Computed values

Si2H6 on the fluorinated (111) surface of bixbyite In2O3 carrying 3.4 bridging F atoms per nm², coverage 0.56 per nm², reacted: split into 2 × SiH3 (on O), 1 Si-Si bond opened / rev-vdW-DF2//r²SCAN+rVV10 (remark: not checked against measurements; electrons probably enter the slab's conduction band, so it's sensitive to the cell and method; other products may be lower) / reactive adsorption energy from the gas (negative if exothermic): -2.75 eV
non-crystalline In–Ga–Zn oxide with [In]:[Ga]:[Zn] = 2:3:1, O atom (bonded to 1 In, 1 Ga and 1 Zn; 3.84 Å from the defect) at interstitial H (charge -1; as H on metal; nearest metals Ga at 1.7 Å, In at 2.2 Å, Ga at 2.8 Å, Zn at 2.9 Å and In at 3.0 Å) / r²SCAN (remark: such values missed their lab check; a learned potential made the glass; usually not the lowest form at this charge; includes a lasting rearrangement of the glass) / ¹⁷O QCC (C_Q): 4.46 MHz / electric field gradient asymmetry parameter: 0.17
SiH3CH3(ads) → CH3(ads) + SiH3(ads) on NbSi2(10-12) (Si termination, Br precoverage 6.5 nm⁻²), 1.53 nm² of surface per periodic cell / rev-vdW-DF2 (remark: this method missed its lab check on clean surfaces' barriers; the surface itself rearranges; an adsorbed state may be short-lived; the layer rearranges into a higher form than its reference, and a lower one may exist) / forward barrier Ea,fwd, referenced to the adsorbed reactant: 1.73 eV
HfZrO4 in Pc, C on O's site next to C on O's site, polar orthorhombic phase, Hf and Zr in alternate (001) planes, charge +1, spin 1/2, on the O site with 2 Hf and 2 Zr at a mean 2.19 Å and the O site with 2 Hf and 2 Zr at a mean 2.19 Å, about C1 symmetry, nucleus: Zr with 6 O at 1.97 to 2.43 Å and 2 C at 2.28 to 2.32 Å, 2.28 Å from the atom with the most spin / DD-PBE0 on HSE06 geometries (remark: hardly checked against measurements for such a metal; this charge is never the stable one; much of the isotropic part may be the PAW potential's error; the isotropic part is numerically unsure by about 3 MHz; the orbital term is left out, and may be large; the isotropic part lacks core polarization) / isotropic hyperfine parameter a for zirconium-91: 26.1 MHz
H2O* → OH* + H* on Ru(0001) precovered with 0.6 cymene nm⁻², 1.59 nm² cell, cymene: p-cymene / harmonic transition-state theory on RPBE//rev-vdW-DF2 / log10 of the forward rate coefficient in s⁻¹ at 200 °C: 6.2 / log10 of the forward rate coefficient in s⁻¹ at 300 °C: 7.2 / log10 of the forward rate coefficient in s⁻¹ at 400 °C: 8.0 / 300 °C reverse rate constant per site at unit coverages, log10(k/s⁻¹): 5.0
solution-phase reaction C6H5NO2 + [Hf(OH)6]²⁻ → H2O + [Hf(C6H4NO2)(OH)5]²⁻ (solvent: water), ligand, in any protonation state: picolinate / PBE0-D3(BJ)/SMD//B3LYP-D4 with 12 explicit outer waters (remark: not checked against measurements, and ωB97M-V/SMD's mean absolute error on binding constants is 2.5 log units; a structure keeps a stray imaginary mode) / base-10 logarithm of the equilibrium constant at 25 °C: 4.7
interstitial Co in amorphous Al2SiO5, ensemble mean over amorphous models, lowest-energy site in each / r²SCAN+rVV10 on r²SCAN geometries (remark: not checked against measurements; a learned potential made the glass; charge or spin leaves the guest in some cells; inside a band) / ε(2+/3+) − Ev: -0.47 eV
alpha-Al2O3, Ta interstitial (Ta_i), charge +2, spin 1/2, about Ci symmetry, nucleus: O with 4 Al at 1.88 to 2.21 Å and 1 Ta at 2.08 Å, 2.08 Å from the atom with the most spin, mean of 2 alike / HSE (remark: this charge is never the stable one) / ¹⁷O A-tensor eigenvalue of smallest magnitude: -4.71 MHz / intermediate-magnitude principal value of the ¹⁷O hyperfine tensor: 6.04 MHz / largest-magnitude principal value of the ¹⁷O hyperfine tensor: 7.30 MHz / core spin-polarisation contribution to A_iso(¹⁷O): 0.98 MHz
the reactant complex of the gas-phase ligand exchange MoH(O)2Cl + AlH3 → MoH2(O)2 + AlH2Cl, singlet / ωB97X-D3(BJ) / S − ΣS(free reactants) at 298 K, 1 bar: -150.6 J/(mol K) / internuclear distance R(Mo–Al) of the additional bond between the two reactant fragments: 2.82 angstrom / Mayer bond order of the additional Mo–Al bond between the two reactants: 0.23 / internuclear distance R(O–Al) of the additional bond between the two reactant fragments: 1.92 angstrom / Mayer bond order of the additional O–Al bond between the two reactants: 0.57 / Hirshfeld charge of the first reactant fragment: 0.08 e
monoanion [Ce(C6H5O7)(OH)(H2O)4]⁻ in water solution, distorted dodecahedral, doublet, ligand bound by 1 alcohol OH and 2 carboxyl O, protonated at coordinated alcohol O; ligand, in any protonation state: citrate / ωB97M-V/SMD//B3LYP-D4 with no outer waters / highest occupied orbital eigenvalue εH: -8.254 eV / lowest virtual orbital energy εL (possibly a diffuse state): 0.500 eV / continuum-model energy of solvation: -478.1 kJ mol⁻¹ / dipole moment μ about the centre of mass: 25.60 D
transition state of the gas-phase abstraction Ru(cymene)(tmm) + CH3 → Ru(cyclo[C(CH(CH2)(CH3))CHCHC(CH3)CHCH])(tmm) + CH4, doublet path; cymene: p-cymene, tmm: trimethylenemethane / ωB97X-D3(BJ) / modulus of the imaginary frequency ω‡: 1797 cm^-1 / Hirshfeld charge of the first reactant fragment: 0.02 e / excess of spin-up over spin-down electrons on the first reactant's atoms: 0.51
CoSi in P2_13, suspended (111)-oriented film, 0.76 nm in thickness,, N-covered top face (3 atoms per nm², ordered), Co termination cut 0.71 Å above the next Si layer, opposite face unlike it, 12 atomic planes / r²SCAN (remark: magnetic here, unlike the bulk, perhaps spuriously; functionals differ widely on its moments) / largest local magnetic moment on any atom: 1.04 Bohr magnetons / lowest site magnetic moment (largest moment taken as positive): -0.04 Bohr magnetons / signed sum of atomic magnetic moments in the 25-atom cell: 8.75 Bohr magnetons
wurtzite AlN in P6_3mc, complex of a Zn dopant on an Al site and a Zn dopant on an Al site (ZnAl–ZnAl), charge -1, spin 1/2, about Cs symmetry, nucleus: N with 3 Al at 1.85 to 1.88 Å and 1 Zn at 2.00 Å, 3.21 Å from the atom with the most spin, mean of 2 alike / HSE / integrated p spin density inside the atomic PAW sphere: 0.042 electrons
non-crystalline In–Ga–Zn oxide with [In]:[Ga]:[Zn] = 2:1:2, O atom (bonded to 1 In and 2 Zn; to 2 In and 1 Zn without the defect; 3.25 Å from the defect) at an O vacancy with one H 3.2 Å away (charge -1; as H on metal; the missing O was bonded to 1 In, 1 Ga and 2 Zn; the metals nearest to the vacant site are Ga at 1.5 Å, In at 1.9 Å, Zn at 2.2 Å, In at 3.0 Å and In at 3.6 Å) / r²SCAN (remark: such values missed their lab check; a learned potential made the glass; metals trap two of the electrons, and in HSE06 such forms are almost never as stable as charge +1) / ¹⁷O QCC (C_Q): -2.34 MHz / electric field gradient asymmetry parameter: 0.72
rutile TiO2 in P4_2/mnm, Co dopant on a Ti site (CoTi), charge -2, spin 3/2, about D2h symmetry, nucleus: Co with 6 O at 2.05 to 2.08 Å, part of the defect and with the most spin / PBEsol on HSE06 geometries / integrated spin magnetization in the atom's Voronoi volume: 2.498 electrons
4H-SiC, complex of an Al dopant on a Si site and a Mg dopant on a Si site (AlSi–MgSi), 4H polytype, charge -1, spin 1, on the hexagonal site of Si and the quasi-cubic site of Si, about Cs symmetry, nucleus: Si with 4 C at 1.85 to 1.89 Å, 3.84 Å from the atom with the most spin, mean of 2 alike / HSE (remark: the isotropic part lacks core polarization) / eigenvalue of A(²⁹Si) closest to zero: 13.1 MHz / intermediate-magnitude principal value of the ²⁹Si hyperfine tensor: 14.3 MHz / ²⁹Si HF tensor principal value Aii (largest in magnitude): 15.0 MHz